Task: estimate the DFT-PBEsol result for the Al2Ti(100) surface (Pmmn) (film thickness 6.2 Å).
Answer: work function 3.77 eV

Q: What does DFT-PBEsol give for the (10-10) surface of MgYZn (P-62m) (6.4 Å film)?
A: The work function is 3.15 eV.

Task: estimate the rVV10 result for a 2D form of Ni2VTe3 (P2_1/m) (1-layer).
Answer: work function 4.70 eV

Task: estimate the DFT-r2SCAN result for the (001) surface of RuGa2 (Fddd) (10.8 Å film).
Answer: work function 4.38 eV

Q: What does r2SCAN+SOC give for the Ba2O(100) surface (P4/nmm) (film thickness 12.6 Å)?
A: The work function is 2.06 eV.

Task: estimate the DFT-r2SCAN result for the Zr2Si(100) surface (I4/mmm) (film thickness 3.9 Å).
Answer: work function 3.53 eV

Q: What does DFT-HSE06 give for the Cr3CAs(110) surface (Cmcm) (film thickness 5.6 Å) (remark: not the ground state; doubtful)?
A: The work function is 3.90 eV.

Q: What does DFT (LDA) give for the BiIn5Ag2Ni2(11-20) surface (P3m1) (film thickness 6.8 Å)?
A: The work function is 4.42 eV.